{"compound": "clean (10-10) surface of ruthenium", "system": "MoOCl4 adsorbed, slab cell with a surface area of 0.92 nm²", "method": "RPBE//r2SCAN+rVV10", "remark": "not checked against measurements; a bond of the adsorbed molecule is much longer than in the gas; its electronic state is in doubt; r2SCAN+rVV10's magnetism here may be an artefact", "energy of molecular adsorption, with negative values meaning bound [eV]": -3.62}
{"compound": "amorphous Al2O3 with 7.2 OH per nm², carrying the product of O-H* + Mo(PhEt)2 → O-Mo(PhEt)(PhEt·H)*", "system": "H2 adsorbed, 2.22 nm² cell", "method": "rev-vdW-DF2//r2SCAN+rVV10", "remark": "not checked against measurements; one patch of a glass that a learned potential made; the slab has a lower form", "energy of molecular adsorption, with negative values meaning bound [eV]": -0.06}